DFT results

CsI in Fm-3m, (001) surface, 15.6 Å film | PBE | CBM depth below vacuum: 1.1 eV; vs experimental value: CsI (Pm-3m): electron affinity 0.1 eV
Tl2As2TiS6 in P-3, (10-10) surface, 17.2 Å film | r2SCAN | CBM depth below vacuum: 4.4 eV
(11-20)-oriented Al3 As1 Ga1 P3 surface in R3m, No. 160, 3.9 Å film | LDA | CBM depth below vacuum: 4.0 eV
3R-MoSe2 in R3m, sheet, 4 layers | rVV10 (remark: doubtful) | CBM depth below vacuum: 4.3 eV
AlS, sheet | r2SCAN+D3(BJ) | CBM depth below vacuum: 3.9 eV
ScZnInO4 in R3m, (11-20) surface, 6.9 Å film | LDA | CBM depth below vacuum: 4.2 eV
(001)-oriented rock salt tin telluride surface in Fm-3m, No. 225, 18.9 Å film | r2SCAN | CBM depth below vacuum: 3.6 eV; vs experimental value: SnTe (Fm-3m): electron affinity 4.2 eV (8e+20 carriers per cm³, from Al-Al2O3-SnTe junction, tunnelling)
(100)-oriented Cd2 S2 Se1 Zn1 surface in I-4m2, No. 119, 8.1 Å film | PBEsol | CBM depth below vacuum: 4.2 eV